DFT results

[r²SCAN] niobium nitride (NbN) [P-6m2, #187], Sn impurity, rich limits from the elemental reference phases or the onset of spontaneous vacancy formation, neglecting secondary compound phases (remark: this method missed its lab check; this route is in doubt): Nb-rich equilibrium activation enthalpy of diffusion via V_N, with its most stable site as the zero of energy = 9.06 eV, equilibrium activation energy Q for diffusion via N vacancies in the N-rich limit, measured from its lowest-energy site = 17.03 eV
[RPBE on r2SCAN geometries] zirconium nitride (ZrN) [Fm-3m, #225], Pd impurity, rich limits from the elemental reference phases or the onset of spontaneous vacancy formation, neglecting secondary compound phases (remark: the same calculation in r2SCAN missed its lab check): Zr-rich equilibrium activation enthalpy of diffusion via V_N, with its most stable site as the zero of energy = 3.09 eV, equilibrium activation energy Q for diffusion via N vacancies in the N-rich limit, measured from its lowest-energy site = 7.92 eV